Computed values

Formula  Space group  System  Theory  Remark  γ_surf [J m⁻²]  expt.
orthorhombic molybdenum hemicarbide (Mo2C)  Pbcn, #60  (110) surface plane, film 7.4 angstroms in thickness  DFT (PBEsol)  -  3.22  -
tetragonal Fe5Pt3Pd2 (110)  P4/mmm, #123  film 7.6 angstroms in thickness  DFT (PBEsol)  -  2.43  -
monoclinic CaMg5Se6 (010)  C2/m, #12  film 11.7 angstroms in thickness  DFT-LDA  doubtful: it includes the strain energy of another functional's geometry  1.03  -
rhombohedral HfZr2NbN4 (11-20)  R-3m, #166  film 8.0 angstroms in thickness  TM  doubtful: it includes the strain energy of another functional's geometry  2.98  -
tetragonal iridium monoboride (IrB)  P4/nmm, #129  (100) surface plane, film 8.5 angstroms in thickness  MACE-MPA-0 (machine-learned potential)  -  2.18  -
tetragonal Y3Fe2B2N3 (100)  I4/mmm, #139  film 6.8 angstroms in thickness  vdW-DF2  doubtful: it includes the strain energy of another functional's geometry  1.99  -
tetragonal BaMgAg2In (100)  I-4m2, #119  film 6.8 angstroms in thickness  HSE06 hybrid DFT  doubtful: it includes the strain energy of another functional's geometry  0.62  -
cubic ScTaRuFe (110)  F-43m, #216  film 8.7 angstroms in thickness  DFT (PBEsol)  -  2.49  -
tetragonal SrCo2GeP (100)  I4mm, #107  film 3.8 angstroms in thickness  r²SCAN+rVV10  doubtful: it includes the strain energy of another functional's geometry  1.59  -
monoclinic Pd2AuAg2In2 (100)  C2/m, #12  film 4.6 angstroms in thickness  DFT (PBEsol)  -  1.08  -
tetragonal Hf2ZrNi (110)  P4/mmm, #123  film 8.9 angstroms in thickness  r²SCAN+rVV10  -  1.96  -
perovskite YFO (100)  -  film 5.5 angstroms in thickness  HSE06 hybrid DFT  doubtful: it includes the strain energy of another functional's geometry  0.91  -
tetragonal ScNbGe (001)  P4/nmm, #129  film 7.4 angstroms in thickness  DFT (PBEsol)  -  1.21  -
orthorhombic GaAl2P3 (110)  Cmc2_1, #36  film 7.6 angstroms in thickness  DFT (PBEsol)  -  0.87  -
Se  Pm-3m  (111) surface, 9.7 Å film  r2SCAN meta-GGA  -  0.14  Se (P3121): mean surface energy 0.291 J/m² (sessile drop)
tetragonal Zr2N (001)  I4_1/amd, #141  film 4.8 angstroms in thickness  MS1  doubtful: it includes the strain energy of another functional's geometry  1.62  -
tetragonal YRuZn2 (100)  I4/mmm, #139  film 4.0 angstroms in thickness  r2SCAN meta-GGA  -  1.14  -
hexagonal RbK2Bi (11-20)  P-6m2, #187  film 6.2 angstroms in thickness  r²SCAN+D4  -  0.20  -
rhombohedral V4Mo (0001)  R-3m, #166  film 13.0 angstroms in thickness  r²SCAN+SOC  -  3.23  -
Ru2PtAg  R3m  (11-20) surface, 4.1 Å film  DFT (PBEsol)  -  2.47  -
MgZrN2  I41/amd  (101) surface, 12.0 Å film  HSE06 hybrid DFT  -  1.58  -
tetragonal CaRhAsF (101)  P4/nmm, #129  film 10.8 angstroms in thickness  SOGGA  doubtful: it includes the strain energy of another functional's geometry  0.89  -
hexagonal Pt2Pd7 (10-10)  P-62m, #189  film 19.7 angstroms in thickness  r2SCAN meta-GGA  -  1.59  -
tetragonal Pd4Te (001)  P-42_1c, #114  film 14.4 angstroms in thickness  r2SCAN meta-GGA  -  1.14  -